Calculated properties

r2SCAN+rVV10 run on CsYS2 (space group R-3m) finished: calculated density = 4.14 g cm⁻³, cohesive energy E_c = 5.00 eV per atom
DFT-r2SCAN run on OPSmZn (space group R-3m, No. 166) finished: calculated density = 6.34 g cm⁻³, decomposition energy (negative if stable) = -79 meV/atom
DFT-PBE run on As2NbNi (space group Pnma, No. 62) finished: calculated density = 7.99 g cm⁻³, decomposition energy (negative if stable) = -13 meV/atom, cohesive energy E_c = 4.92 eV per atom, total density of states (TDOS) at E_F = 0.42 per eV per atom
DFT-PBE run on CuS2Y (space group Pnma, No. 62) finished: calculated density = 4.30 g cm⁻³, decomposition energy (negative if stable) = -7 meV/atom, cohesive energy E_c = 4.86 eV per atom
DFT-r2SCAN run on Co7Fe5Si8 (space group Pm, No. 6) finished: calculated density = 7.20 g cm⁻³, decomposition energy (negative if stable) = 56 meV/atom, cohesive energy E_c = 5.04 eV per atom, total density of states (TDOS) at E_F = 0.20 per eV per atom
DFT-PBE run on Ga3MnRh4 (space group Im-3m, No. 229) finished: calculated density = 10.06 g cm⁻³, cohesive energy E_c = 4.94 eV per atom, total density of states (TDOS) at E_F = 0.20 per eV per atom
DFT-r2SCAN run on Na3O6Ru2 (space group Cm, No. 8) finished: calculated density = 4.42 g cm⁻³, cohesive energy E_c = 4.42 eV per atom, total density of states (TDOS) at E_F = 0.128 per eV per atom
DFT-r2SCAN run on CuNi2O6Te (space group P1, No. 1) finished: calculated density = 6.42 g cm⁻³, cohesive energy E_c = 4.30 eV per atom
r2SCAN+rVV10 run on Cs2S4Zn3 (space group Ibam, No. 72) finished: calculated density = 4.34 g cm⁻³, cohesive energy E_c = 3.29 eV per atom; vs measured: density 4.22 g/cm³ (Cs2Mn3S4 type, directly measured density)
r2SCAN+U run on CrO2Sr (space group Cmcm, No. 63) finished: calculated density = 4.85 g cm⁻³
DFT-PBE run on Ba2H6Os (space group P-3m1, No. 164) finished: calculated density = 6.20 g cm⁻³, decomposition energy (negative if stable) = 91 meV/atom, cohesive energy E_c = 3.31 eV per atom
vdW-DF-cx run on AgCl6Nb (space group P312, No. 149) finished: calculated density = 3.59 g cm⁻³
DFT-r2SCAN run on F6FeMo (space group R-3, No. 148) finished: calculated density = 4.15 g cm⁻³, decomposition energy (negative if stable) = -37 meV/atom, cohesive energy E_c = 4.59 eV per atom
DFT-PBEsol run on Cd3Sm (space group P63/mmc, No. 194) finished: calculated density = 8.63 g cm⁻³, total density of states (TDOS) at E_F = 0.87 per eV per atom
DFT-r2SCAN run on BaAuCd (space group P63/mmc) finished: calculated density = 8.10 g cm⁻³, decomposition energy (negative if stable) = 8 meV/atom, cohesive energy E_c = 2.79 eV per atom, total density of states (TDOS) at E_F = 0.70 per eV per atom
DFT-r2SCAN run on GdMg2Tl5 (space group P4/mmm) finished: calculated density = 9.60 g cm⁻³, cohesive energy E_c = 2.31 eV per atom, total density of states (TDOS) at E_F = 0.46 per eV per atom
DFT-r2SCAN run on NaSn (space group R-3, No. 148) finished: calculated density = 3.99 g cm⁻³, decomposition energy (negative if stable) = 18 meV/atom, cohesive energy E_c = 2.41 eV per atom
vdW-DF-cx run on Li2PtRb2Se3 (space group Immm, No. 71) finished: calculated density = 4.88 g cm⁻³, decomposition energy (negative if stable) = 123 meV/atom
DFT-r2SCAN run on AlCoFeIr (space group P4/nmm, No. 129) finished: calculated density = 11.05 g cm⁻³, decomposition energy (negative if stable) = 74 meV/atom, cohesive energy E_c = 5.58 eV per atom, total density of states (TDOS) at E_F = 0.12 per eV per atom
DFT-PBE run on Li2HfS3 (space group C2/m) finished: calculated density = 4.46 g cm⁻³, decomposition energy (negative if stable) = -59 meV/atom, cohesive energy E_c = 4.66 eV per atom
r2SCAN+rVV10 run on Cs2AgCrBr6 (space group Fm-3m) finished: calculated density = 4.94 g cm⁻³, decomposition energy (negative if stable) = 5 meV/atom, cohesive energy E_c = 3.12 eV per atom
r2SCAN+D4 run on F2OPt (space group Cmc21, No. 36) finished: calculated density = 8.68 g cm⁻³
DFT-r2SCAN run on CoMnS2 (space group P-4m2, No. 115) finished: calculated density = 3.77 g cm⁻³, cohesive energy E_c = 4.26 eV per atom
DFT-PBE run on Al5LuNi2 (space group Immm, No. 71) finished: calculated density = 5.49 g cm⁻³, decomposition energy (negative if stable) = 31 meV/atom, cohesive energy E_c = 4.39 eV per atom, total density of states (TDOS) at E_F = 0.30 per eV per atom
DFT-r2SCAN run on O2Pd (space group Pnnm, No. 58) finished: calculated density = 7.33 g cm⁻³, cohesive energy E_c = 3.71 eV per atom; vs measured: O2Pd (rutile, P42/mnm): density 7.44 g/cm³ (powder, pycnometric)
DFT-r2SCAN run on F2O3Si2 (space group Fdd2, No. 43) finished: calculated density = 2.25 g cm⁻³, decomposition energy (negative if stable) = 11 meV/atom, cohesive energy E_c = 5.92 eV per atom
DFT-r2SCAN run on Fe4GeP3Sr2 (space group Amm2, No. 38) finished: calculated density = 5.16 g cm⁻³, decomposition energy (negative if stable) = 56 meV/atom, cohesive energy E_c = 4.25 eV per atom, total density of states (TDOS) at E_F = 0.52 per eV per atom
DFT-r2SCAN run on CrO4Rb2 (space group P-3m1, No. 164) finished: calculated density = 3.50 g cm⁻³, cohesive energy E_c = 4.45 eV per atom; vs measured: CrO4Rb2 (Pnma): density 3.518 g/cm³ (298 K)
DFT-r2SCAN run on Zr4NiAg (space group I422) finished: calculated density = 7.44 g cm⁻³, decomposition energy (negative if stable) = 103 meV/atom, cohesive energy E_c = 5.15 eV per atom, total density of states (TDOS) at E_F = 0.99 per eV per atom
r2SCAN+D4 run on H5NSi (space group Cmc21, No. 36) finished: calculated density = 1.20 g cm⁻³
r2SCAN+rVV10 run on Be2N2OTi2 (space group R-3m, No. 166) finished: calculated density = 4.60 g cm⁻³, decomposition energy (negative if stable) = 393 meV/atom, cohesive energy E_c = 5.94 eV per atom, total density of states (TDOS) at E_F = 0.32 per eV per atom
DFT-r2SCAN run on Au3NaPt2 (space group P6/mmm, No. 191) finished: calculated density = 14.25 g cm⁻³, cohesive energy E_c = 3.86 eV per atom, total density of states (TDOS) at E_F = 0.56 per eV per atom